Calculated properties

the Hf-Ag-Au-Zn compound Hf₃Ag₂AuZn₆ (Immm, #71) was studied in PET-OMat-S (machine-learned potential), where its G_H equals 34.72 GPa, its Young's modulus E in the Hill approximation equals 94.15 GPa, its highest Γ-point phonon frequency of the simulation cell equals 192.1 cm^-1, its enthalpy of mixing ΔH_mix from the Fm3̄m end members HfAgZn₂ and HfAuZn₂ equals -0.242 meV atom⁻¹, its isotropic Poisson ratio (VRH) equals 0.356 and its longitudinal acoustic velocity (polycrystalline average) equals 3.745 km/s.

InAl2PAs2 (Imm2) was studied in r2SCAN meta-GGA, where its unit-cell parameter a equals 4.068 angstrom, its b-axis lattice constant equals 12.15 angstrom, its c-axis length equals 5.751 angstrom, its mass per unit volume equals 4.084 g/cm^3, its mean distance to the closest neighbouring atom equals 2.425 angstrom and its shortest Al–neighbor distance in the first coordination shell equals 2.363 angstrom.

Within r2SCAN meta-GGA, WFe2 (Fd-3m) (remark: doubtful) is found to have a mass per unit volume of 12.77 g/cm^3.

ZnLaGe₂Si (I4mm, #107) was studied in r2SCAN-L (remark: doubtful: it includes the strain energy of another functional's geometry), where its formation energy per atom equals -0.34 eV atom⁻¹.